First-principles data

With r2SCAN, we obtain for AgSnGaF₆ (P3) (-3% biaxial strain in the (0001) plane) a theoretical smallest direct gap of 4.364 eV.
With r2SCANh, we obtain for La₄Sc₂O₉ (P3m1) a theoretical smallest direct gap of 4.537 eV.